First-principles data

silver palladium chromium oxide (Ag2PdCr2O6) (C2/m, #12)
functional: HSE06
computed band gap: 2.28 eV

potassium calcium aluminum telluride (KCaAlTe3) (Cmcm, #63)
functional: HSE06
computed least direct gap: 1.98 eV
computed band gap with spin-orbit coupling: 1.82 eV
computed least direct gap with spin-orbit coupling: 1.82 eV

Na8Sb4Si (Fd-3m, #227)
functional: r2SCAN+rVV10
volume: 29.1 Å³/atom

VAsO4 (Pnna)
functional: r2SCAN
density: 4.40 g/cm³

Ti5Fe4Ir (P4/mmm)
functional: r2SCAN
absorption of a small sphere in water (400 to 700 nm): 11 μm²/μm³
absorption of a small sphere in water (700 to 1350 nm): 4.9 μm²/μm³

barium palladium phosphide (Ba4PdP2) (I-42d, #122)
functional: r2SCAN+rVV10
mean Bader basin volume (Ba): 28.3 Å³
mean Bader basin volume (Pd): 37.6 Å³
mean Bader basin volume (P): 39.0 Å³

Mg3Zn5Ga2 intermetallic (C2/c, #15)
functional: r2SCAN
states at the Fermi level per eV per atom of its element (Zn 3d): 0.008
states at the Fermi level per eV per atom of its element (Ga 4s): 0.068
states at the Fermi level per eV per atom of its element (Ga 4p): 0.37

ScCo2Al intermetallic (Fm-3m, #225)
functional: r2SCAN
net moment: 0.00 μB/atom

neodymium niobium oxide (Nd3NbO7) (Pnma, #62)
functional: HSE06
remark: 4f levels left out
computed band gap: 4.48 eV

RaS2SeV (Amm2, #38)
functional: r2SCAN+rVV10
net moment: 0.20 μB/atom

B2FeO4 (P-1, #2)
functional: r2SCAN+U shifted to the HSE06 gap
onset of direct absorption at 1 per μm: 4.01 eV
computed onset above band gap: 0.02 eV
onset of direct absorption at 10 per μm: 6.23 eV
direct absorption at 589 nm: 0.00 per μm
efficiency of an ideal solar cell 0.5 μm thick by direct absorption: 0.0 %

lanthanum rhodium selenide (La5RhSe4) (I4/mmm, #139)
functional: r2SCAN+rVV10
reflectance (450 nm): 26 %
reflectance (550 nm): 22 %
reflectance (633 nm): 25 %
reflectance (650 nm): 27 %